* reaction CHC* + O* → C2* + OH* on the Ru(0001) surface: harmonic transition-state theory on RPBE//rev-vdW-DF2 log10 of the site-normalized forward rate constant in s⁻¹ at unit coverages, 200 °C -7.5, log10 of the site-normalized forward rate constant in s⁻¹ at unit coverages, 300 °C -3.8, log10 of the site-normalized forward rate constant in s⁻¹ at unit coverages, 400 °C -1.2, log10 of the reverse rate constant in s⁻¹ at 300 °C, per site at unit coverages 6.3
* Rh(CH₃C(O)CHC(CH₂)O)(acac) dissociation to Rh(acac) + CH₃C(O)CHC(CH₂)O (all species adsorbed on Rh(111)), acac: acetylacetonate: harmonic transition-state theory on r2SCAN+rVV10//rev-vdW-DF2 (remark: the same calculation in rev-vdW-DF2 missed its lab check on barriers; DFT didn't follow the whole path; the slab's lower magnetic state isn't used) log10 of the forward rate coefficient in s⁻¹ at 200 °C -0.5, log10 of the forward rate coefficient in s⁻¹ at 300 °C 2.1, log10 of the forward rate coefficient in s⁻¹ at 400 °C 3.8, log10 of the reverse rate constant in s⁻¹ at 300 °C, per site at unit coverages 9.3
* the reaction MoOF4* + AlH3* → AlH3F* + MoOF3* on Mo(110): harmonic transition-state theory on r2SCAN+rVV10//rev-vdW-DF2 (remark: the same calculation in rev-vdW-DF2 missed its lab check on barriers; a reactant or product has no intact minimum; further bonds break past the saddle) log10 of the site-normalized forward rate constant in s⁻¹ at unit coverages, 200 °C 8.8, log10 of the site-normalized forward rate constant in s⁻¹ at unit coverages, 300 °C 9.5, log10 of the site-normalized forward rate constant in s⁻¹ at unit coverages, 400 °C 9.9
* the reaction NH3* + O* → NH2* + OH* on Ir(111): harmonic transition-state theory on rev-vdW-DF2 (remark: this method missed its lab check on barriers) log10 of the site-normalized forward rate constant in s⁻¹ at unit coverages, 200 °C 2.9, log10 of the site-normalized forward rate constant in s⁻¹ at unit coverages, 300 °C 4.5, log10 of the site-normalized forward rate constant in s⁻¹ at unit coverages, 400 °C 5.7, log10 of the reverse rate constant in s⁻¹ at 300 °C, per site at unit coverages 10.1
* the reaction CHOH* → CH* + OH* on Si-terminated TaSi2(10-12): harmonic transition-state theory on r2SCAN+rVV10//rev-vdW-DF2 (remark: the same calculation in rev-vdW-DF2 missed its lab check on barriers; the surface itself rearranges) log10 of the forward rate coefficient in s⁻¹ at 200 °C 8.2, log10 of the forward rate coefficient in s⁻¹ at 300 °C 9.1, log10 of the forward rate coefficient in s⁻¹ at 400 °C 9.7
* surface reaction ScBr₃* + H* ⟶ ScBr₂* + HBr* on the Al/Sc-terminated Al₃Sc(111) slab: harmonic transition-state theory on RPBE//rev-vdW-DF2 (remark: no saddle, and the path may rise further) log10 of the site-normalized forward rate constant in s⁻¹ at unit coverages, 200 °C -11.0, log10 of the site-normalized forward rate constant in s⁻¹ at unit coverages, 300 °C -6.4, log10 of the site-normalized forward rate constant in s⁻¹ at unit coverages, 400 °C -3.2
* surface step SiIOC(CH₃)(CHC(CH₃)(O))* → acac* + SiI* on the Co/Si-terminated CoSi(100) surface, acac: acetylacetonate: harmonic transition-state theory on optB88-vdW//rev-vdW-DF2 (remark: the same calculation in rev-vdW-DF2 missed its lab check on barriers; close to its periodic image, so may depend on the cell's size; the saddle has no imaginary mode on a rigid slab; the barrier may be too low, as DFT didn't follow the whole path) log10 of the forward rate coefficient in s⁻¹ at 200 °C 3.2, log10 of the forward rate coefficient in s⁻¹ at 300 °C 4.9, log10 of the forward rate coefficient in s⁻¹ at 400 °C 6.1
* reaction NiCp2* + H* → Ni(Cp)* + CpH* on Ni-terminated δ-Ni2Si(100) (axes b < a < c): harmonic transition-state theory on r2SCAN+rVV10//rev-vdW-DF2 (remark: the same calculation in rev-vdW-DF2 missed its lab check on barriers; the path may rise further; only an estimate, as no saddle converged) log10 of the site-normalized forward rate constant in s⁻¹ at unit coverages, 200 °C 3.2, log10 of the site-normalized forward rate constant in s⁻¹ at unit coverages, 300 °C 5.1, log10 of the site-normalized forward rate constant in s⁻¹ at unit coverages, 400 °C 6.4, log10 of the reverse rate constant in s⁻¹ at 300 °C, per site at unit coverages -18.4
* elementary step N(CH₃)₃* → CH₃N(CH₂)CH₃* + H* at the Al/Ni-terminated (110) surface of NiAl: harmonic transition-state theory on optB88-vdW//rev-vdW-DF2 (remark: the same calculation in rev-vdW-DF2 missed its lab check on barriers) log10 of the forward rate coefficient in s⁻¹ at 200 °C -1.0, log10 of the forward rate coefficient in s⁻¹ at 300 °C 1.4, log10 of the forward rate coefficient in s⁻¹ at 400 °C 3.1, log10 of the reverse rate constant in s⁻¹ at 300 °C, per site at unit coverages 5.6, log10 of the reactive sticking coefficient at 300 °C -6.5
* reaction Si(CH3)(OC(CH3)(CHC(CH3)(O)))* → acac* + SiCH3* on Cu(111), acac: acetylacetonate: harmonic transition-state theory on rev-vdW-DF2 (remark: this method missed its lab check on barriers) log10 of the forward rate coefficient in s⁻¹ at 200 °C 4.9, log10 of the forward rate coefficient in s⁻¹ at 300 °C 6.3, log10 of the forward rate coefficient in s⁻¹ at 400 °C 7.2, log10 of the reverse rate constant in s⁻¹ at 300 °C, per site at unit coverages 10.5
* SiI₂N(CH₃)₂* dissociation into SiIN(CH₃)₂* and I* on the Si-terminated C49-TiSi₂(021) surface (a < c < b): harmonic transition-state theory on rev-vdW-DF2 (remark: this method missed its lab check on barriers) log10 of the forward rate coefficient in s⁻¹ at 200 °C 10.4, log10 of the forward rate coefficient in s⁻¹ at 300 °C 10.8, log10 of the forward rate coefficient in s⁻¹ at 400 °C 11.1, log10 of the reverse rate constant in s⁻¹ at 300 °C, per site at unit coverages 4.8
* the reaction BH2Br* → BH2* + Br* on W(110): harmonic transition-state theory on r2SCAN+rVV10//rev-vdW-DF2 (remark: the same calculation in rev-vdW-DF2 missed its lab check on barriers) log10 of the forward rate coefficient in s⁻¹ at 200 °C 12.5, log10 of the forward rate coefficient in s⁻¹ at 300 °C 12.6, log10 of the forward rate coefficient in s⁻¹ at 400 °C 12.6, log10 of the reverse rate constant in s⁻¹ at 300 °C, per site at unit coverages 2.1, log10 of the reactive sticking coefficient at 300 °C 0.0
* the reaction Cu(dmap)2* → Cu(CH3N(CH3)CH2C(CH3)O)(dmap)* + H* on Al-terminated θ-CuAl2(001) precovered with 5.5 CH3 per nm², 1.83 nm² cell, dmap: 1-dimethylamino-2-propoxide: harmonic transition-state theory on optB88-vdW//rev-vdW-DF2 (remark: the same calculation in rev-vdW-DF2 missed its lab check on clean surfaces' barriers; the surface itself rearranges; the layer rearranges into a higher form than its reference, and a lower one may exist; may be too fast, as any rise to the separated fragments isn't counted) log10 of the forward rate coefficient in s⁻¹ at 200 °C -5.2, log10 of the forward rate coefficient in s⁻¹ at 300 °C -2.0, log10 of the forward rate coefficient in s⁻¹ at 400 °C 0.3, log10 of the reactive sticking coefficient at 300 °C, neglecting site blocking by the layer 0.0
* elementary step RhF₅* + AlH₃F* → RhHF₅* + AlH₂F* on Al/Rh-terminated RhAl(110): harmonic transition-state theory on rev-vdW-DF2 (remark: this method missed its lab check on barriers; only an estimate, as no saddle converged; further bonds break past the saddle) log10 of the site-normalized forward rate constant in s⁻¹ at unit coverages, 200 °C -3.0, log10 of the site-normalized forward rate constant in s⁻¹ at unit coverages, 300 °C -0.4, log10 of the site-normalized forward rate constant in s⁻¹ at unit coverages, 400 °C 1.5
* surface step RuCl(CO)₂(ads) → Ru(CO)₂(ads) + Cl(ads) on CsCl-structured RuSi(110) with mixed Ru/Si termination: harmonic transition-state theory on rev-vdW-DF2 (remark: this method missed its lab check on barriers; the saddle is mainly another motion than the bond's breaking) log10 of the forward rate coefficient in s⁻¹ at 200 °C 9.3, log10 of the forward rate coefficient in s⁻¹ at 300 °C 9.9, log10 of the forward rate coefficient in s⁻¹ at 400 °C 10.4, log10 of the reverse rate constant in s⁻¹ at 300 °C, per site at unit coverages 12.0
* the reaction MoOBr3* → MoBr3* + O* on Mo/N-terminated β-Mo2N(001): harmonic transition-state theory on r2SCAN+rVV10//rev-vdW-DF2 (remark: the same calculation in rev-vdW-DF2 missed its lab check on barriers; a much lower path may exist; a reactant or product has no intact minimum) log10 of the forward rate coefficient in s⁻¹ at 200 °C -1.1, log10 of the forward rate coefficient in s⁻¹ at 300 °C 1.4, log10 of the forward rate coefficient in s⁻¹ at 400 °C 3.2
* the reaction COH* → CO* + H* on Co(0001): harmonic transition-state theory on RPBE//rev-vdW-DF2 log10 of the forward rate coefficient in s⁻¹ at 200 °C 2.7, log10 of the forward rate coefficient in s⁻¹ at 300 °C 4.5, log10 of the forward rate coefficient in s⁻¹ at 400 °C 5.7, log10 of the reverse rate constant in s⁻¹ at 300 °C, per site at unit coverages -4.3
* elementary step TiI₄* + SiH₃* → TiI₃* + SiH₃I* on Si/Ti-terminated Ti₅Si₃(0001): harmonic transition-state theory on RPBE//rev-vdW-DF2 (remark: its magnetic state may differ from rev-vdW-DF2's; the program warned about an electronic state) log10 of the site-normalized forward rate constant in s⁻¹ at unit coverages, 200 °C 2.6, log10 of the site-normalized forward rate constant in s⁻¹ at unit coverages, 300 °C 4.3, log10 of the site-normalized forward rate constant in s⁻¹ at unit coverages, 400 °C 5.5
* SiFN(CH₃)₂* → N(CH₃)₂* + SiF* reaction on silicon-terminated IrSi(011) (axes b < a < c): harmonic transition-state theory on RPBE//rev-vdW-DF2 log10 of the forward rate coefficient in s⁻¹ at 200 °C 7.1, log10 of the forward rate coefficient in s⁻¹ at 300 °C 8.3, log10 of the forward rate coefficient in s⁻¹ at 400 °C 9.1, log10 of the reverse rate constant in s⁻¹ at 300 °C, per site at unit coverages 9.6
* elementary step AlFI₂* → AlI₂* + F* at the Al/Co-terminated (110) surface of CoAl: harmonic transition-state theory on rev-vdW-DF2 (remark: this method missed its lab check on barriers; an adsorbate has partly split; the barrier may be too low, as DFT didn't follow the whole path) log10 of the forward rate coefficient in s⁻¹ at 200 °C -5.9, log10 of the forward rate coefficient in s⁻¹ at 300 °C -2.5, log10 of the forward rate coefficient in s⁻¹ at 400 °C -0.2
* reaction Mo((CH3)3CN)2(CH3NCH2)(N(CH3)2)* → Mo((CH3)3CN)2(N(CH3)2)* + CH3NCH2* on Si-terminated hexagonal MoSi2(10-11): harmonic transition-state theory on RPBE//rev-vdW-DF2 (remark: only an estimate, as no saddle converged) log10 of the forward rate coefficient in s⁻¹ at 200 °C 6.3, log10 of the forward rate coefficient in s⁻¹ at 300 °C 7.6, log10 of the forward rate coefficient in s⁻¹ at 400 °C 8.5, log10 of the reverse rate constant in s⁻¹ at 300 °C, per site at unit coverages -5.3